Formula & Symmetry & System & Theory & Computed band gap [eV] \\
\hline
hexagonal PdAg$_{3}$ & P6$_{3}$/mmc, hexagonal & (10$\bar{1}$0) slab, 9.8 Å film & r2SCAN & 0.00 \\